{"formula": "lithium cadmium indium sulfide (Li3Cd2InS4)", "sg": "P-3m1, #164", "xc": "HSE06", "formation energy from the elements [eV/atom]": -0.91}
{"formula": "BaTe4O12", "sg": "Im-3, #204", "xc": "r2SCAN", "cell volume per atom [Å³/atom]": 14.1}
{"formula": "W2Se3S", "sg": "P-6m2, #187", "xc": "r²SCAN+D4", "minimum VB1–VB2 splitting over states near the VBM [eV]": 0.31, "hole effective mass in the lightest direction [m_e]": 0.79, "splitting between the top two valence bands at the VBM [eV]": 0.35, "mean in-plane effective mass of holes m_h* [m_e]": 0.79}
{"formula": "AlKH2F2", "sg": "P4/mmm, #123", "xc": "HSE06", "calculated E_g [eV]": 5.56}